* bare W(110), reaction AlMe3 → C3H8Al* + H* (by C-H scission; AlMe3 = trimethylaluminium) at a full inhibitor layer of butanethiol (bound by BuSH → C4H9S* + ½ H2; 6.1 per nm²), less one molecule per cell,, 1.48 nm² cell: r2SCAN+rVV10 (remark: the inhibitors move aside, over an unknown barrier; the reference layer relaxed to a lower form) Bader charge on the reacting W atom in the transition state 0.34 e, Bader charge on the reacting C atom in the transition state -0.92 e, Bader charge on the reacting H atom in the transition state -0.20 e